Computed values

- tetragonal NiCoPd in I4mm, #107: PBE density of electronic states g(E) within roughly 0.2 eV on either side of the Fermi level 1.143 states/eV per atom, mean carrier speed at the Fermi energy 2.925 10⁵ m/s, spin polarization near the Fermi level -69.73 %, highest spin moment of any atom 1.877 μB
- HfSi3O8 in P2/m: PBE average distance from the Hf site to its 6 nearest neighbors 2.046 Å